Computed values

formula & symmetry & system & theory & formation energy E$_f$ [eV] \\
\hline
Ge$_3$Si$_3$N$_8$ & #44 & v$_{N}^{0}$ (site 4 of 4), supercell size: 28 atoms, reference: pure elements & PBE & 3.9 \\
B20 AlPt & - & v$_{Al}^{0}$, in the platinum-rich limit, using a cell of 32 atoms & r²SCAN & 1.0 \\